First-principles data

With rev-vdW-DF2, we obtain for Ru(EtCp)2 adsorbed on Ir(111), with a quarter layer of O in fcc hollows (2×2) (molecular adsorption, coverage 0.98 nm⁻²) (remark: partly dissociated, with a bond stretched by over 18%) a shortest interfacial C-Ir bond, adsorbate C to substrate Ir of 2.12 Å.